Computed values

| crystal | symmetry | theory | net magnetic moment μ [μ_B/atom] |
|---|---|---|---|
| tetragonal Fe1 Ir2 Ru1 | P4/mmm | DFT (r2SCAN) | 0.00 |
| Rb5As2Br2 | Cmce | r2SCAN+rVV10 | 0.00 |
| trigonal Br9 Cs3 Li1 Pu2 | P-3m1 | r2SCAN+rVV10 | 0.73 |
| SrCa2AlO | P4/mmm | DFT (r2SCAN) | 0.00 |
| monoclinic Br8 Cu3 Tl1 | Pm | r2SCAN+U+rVV10 | 0.13 |
| orthorhombic Eu2 Nb1 O7 Sc1 | Imma | DFT (r2SCAN) | 1.09 |
| AuSnF6 | P-1 | r2SCAN+rVV10 | 0.00 |
| monoclinic Cu2 Mn1 Zn6 | C2/m | DFT (r2SCAN) | 0.00 |
| monoclinic Ca2 N4 Pu1 Zr1 | P2/m | DFT (r2SCAN) | 0.00 |
| triclinic C20H28Cl2CoN8O12 | P-1 | r2SCAN+rVV10 | 0.04 |
| Cs2RbUCl6 | Pmmn | r2SCAN+U | 0.30 |
| CrFe3Ni12 | P4/mmm | DFT (r2SCAN) | 1.27 |
| tetragonal Fe1 Pd4 Pt4 | I4/mmm | DFT (r2SCAN) | 0.75 |
| monoclinic Au8 Ni1 Zn2 | C2/m | DFT (r2SCAN) | 0.00 |
| KAuAmSe3 | Cmcm | r2SCAN+rVV10 | 0.00 |
| trigonal Cd1 F9 K3 Li2 | P-3m1 | DFT (r2SCAN) | 0.13 |
| cubic Al1 Co1 Cu1 Sc1 | F-43m | DFT (r2SCAN) | 0.00 |
| hexagonal Bi2 La6 Rh1 | P-62m | r2SCAN+rVV10 | 0.18 |
| TlGaUBr6 | P-31c | r2SCAN+U | 0.22 |
| La2NiGaO6 | P21/c | r2SCAN+U | 0.10 |
| monoclinic Br5 K1 Pu1 | C2/c | r2SCAN+rVV10 | 0.00 |
| trigonal Ba3 Nb2 O9 Y1 | P-3m1 | DFT (r2SCAN) | 0.00 |
| hexagonal As1 Pd1 Yb1 | P-62m | DFT (r2SCAN) | 0.13 |
| LaNbGe | P4/nmm | DFT (r2SCAN) | 0.22 |
| monoclinic O12 Sc5 Tc2 | C2/m | DFT (r2SCAN) | 0.05 |
| AgTi2S4 | C2/m | DFT (r2SCAN) | 0.08 |
| Zr2CoAs | P21/m | DFT (r2SCAN) | 0.00 |
| orthorhombic Ga1 O3 V1 | Pnma | r2SCAN+U | 0.40 |
| monoclinic Ca1 O12 P3 V2 | C2 | r2SCAN+U | 0.00 |
| K3Cu2InF9 | C2/m | r2SCAN+U | 0.07 |
| tetragonal Co1 Pd1 Si2 Y1 | I-4m2 | DFT (r2SCAN) | 0.00 |
| monoclinic F3 Fe1 Li1 | P21/m | r2SCAN+U | 0.00 |